zinc-blende ZnSe (F-43m, No. 216), (In_Zn + Al_Zn) complex, charge 0, atom: Se with 2 Zn at 2.42 Å, 1 Al at 2.45 Å and 1 In at 2.83 Å, 2.4 Å from the defect; r2SCAN; ground-state Bader charge of Se -1.07 e; Bader charge difference Δq of Se (defective minus pristine crystal) -0.27 e